Calculated properties

Task: estimate the r2SCAN result for Li₃Hf₂ZrSe₆ in P3̄1m.
Answer: ΔEf -1.50 eV per atom

Q: What does HSE06 give for Lu₂GeMoO₈ in I4̄ (using the La₂GeMoO₈ cell parameters)?
A: The theoretical smallest valence-to-conduction band gap at the same k-point is 3.704 eV.

Task: estimate the r2SCAN result for ScPd2Ag in P4/mmm (on the lattice of ScPd2Cu).
Answer: average nearest-neighbor distance 2.731 angstrom and average Ag-site bond length (12 nearest neighbors) 2.769 angstrom

Q: What does PBEsol give for RhAsTe in P2₁3 (remark: doubtful)?
A: The static k value is 31.7.